Calculated properties

When zirconium cobalt arsenide (Zr6CoAs2) (#189) is calculated with r²SCAN, the minimum over directions of the r2SCAN phonon-limited resistivity ρ at 300 K is 31.19 μΩ·cm.
When B2S6Sr3 (#15) is calculated with HSE, the calculated smallest valence-to-conduction band separation at the same k-point is 3.35 eV and the bandgap calculated with spin–orbit coupling (SOC) is 3.30 eV.